DFT results

crystal & symmetry & method & remark & result \\
\hline
MnPd$_{14}$Ag & P4/mmm & r2SCAN & - & nearest neighbours (Pd–Pd) 2.74 Å; nearest neighbours (Mn–Pd) 2.76 Å; nearest neighbours (Pd–Ag) 2.77 Å \\
HfPdAl & P$\bar{6}$2m & r2SCAN & - & permittivity at 633 nm (ε1) 6.2; permittivity at 633 nm (ε2) 27 \\
CuBe$_{2}$F$_{6}$ & C2/c & r2SCAN+U & - & electrons per atom (filled shells, Cu 3d) 9.1; band centre from the valence band top (filled shells, Cu 3d) -2.56 eV; electrons per atom (filled shells, F 2p) 5.6; band centre from the valence band top (filled shells, F 2p) -2.95 eV \\
Mg(VO)$_{2}$(PO$_{4}$)$_{2}$ & P2$_{1}$/c & HSE06 & - & sizes of the largest moments within atomic spheres (V) 0.72 μB \\
Hf2GaSb3 & P-4m2 & r2SCAN & - & nearest neighbours (Ga–Sb) 2.76 Å; nearest neighbours (Hf–Sb) 2.97 Å \\
Ca$_{2}$Ir$_{5}$SnSi$_{2}$ & P4/mbm & r2SCAN & - & interband ε2 (0.5 eV) 70; interband ε2 (0.75 eV) 63; interband ε2 (1 eV) 40; interband ε2 (1.25 eV) 24; interband ε2 (1.5 eV) 18; interband ε2 (2 eV) 17 \\
CsCaDyCl$_{6}$ & P312 & r2SCAN+rVV10 shifted to the HSE06 gap & 4f levels left out & onset of direct absorption at 1 per μm 7.06 eV; calculated onset above band gap 0.06 eV; onset of direct absorption at 10 per μm 7.16 eV; direct absorption at 589 nm 0.00 per μm; efficiency of an ideal solar cell 0.5 μm thick by direct absorption 0.0 % \\
Zr6TaIr5 & Cmmm & r2SCAN & - & mean Bader basin volume (Zr) 13.0 Å³; mean Bader basin volume (Ta) 20.2 Å³; mean Bader basin volume (Ir) 23.6 Å³ \\